DFT results

ScAsS(100) surface (#129), 5.5 Å thick film
functional: DFT-PBEsol
work function: 4.86 eV